Simulation summary

At the HSE06+BSE level, SbAlF6 (R-3, no. 148) shows a binding energy of the lowest direct exciton of 1.205 eV, an energy of the lowest bright exciton of 4.845 eV and a refractive index at 589 nm with excitons of 1.694. According to HSE06+BSE, wurtzite BeO (P63mc) (-1% biaxial strain in the (10-10) plane) has a binding energy of the lowest direct exciton of 0.667 eV, an energy of the lowest bright exciton of 9.072 eV and a refractive index at 589 nm with excitons of 1.787. As measured, unstrained BeO (bromellite (wurtzite type), P63mc) has a refractive index of 1.719 (at 589 nm). As measured, unstrained BeO (wurtzite, P63mc) has an exciton binding energy of 175 meV. According to HSE06+BSE, Ga3VO7 (R3m) (+2% biaxial strain in the (11-20) plane) has a binding energy of the lowest direct exciton of 1.618 eV, an energy of the lowest bright exciton of 3.752 eV and a refractive index at 589 nm with excitons of 2.062. According to HSE06+BSE, KZn2BO3Cl2 (R32, no. 155) (ε_biax = +0.75% in the (0001) plane) has a binding energy of the lowest direct exciton of 1.109 eV, an energy of the lowest bright exciton of 4.832 eV and a refractive index at 589 nm with excitons of 1.676. According to G0W0+BSE, CdH4O2Br2 (C2/m, no. 12) (in the unit cell of MgH4O2Br2) has a binding energy of the lowest direct exciton of 0.609 eV and a refractive index at 589 nm with excitons of 1.775. At the G0W0+BSE level, K4IClBr2 (I-4, no. 82) (ε_biax = +2.25% in the (001) plane) shows a binding energy of the lowest direct exciton of 1.286 eV, an energy of the lowest bright exciton of 5.539 eV and a refractive index at 589 nm with excitons of 1.533. According to HSE06+BSE, BSiSbN4 (R3, no. 146) has a binding energy of the lowest direct exciton of 0.867 eV, an energy of the lowest bright exciton of 3.407 eV and a refractive index at 589 nm with excitons of 2.094. According to HSE06+BSE, LaYTa2O8 (lanthanum yttrium tantalum oxide) (P2, no. 3) (remark: doubtful) has a binding energy of the lowest direct exciton of 1.012 eV and a refractive index at 589 nm with excitons of 2.177.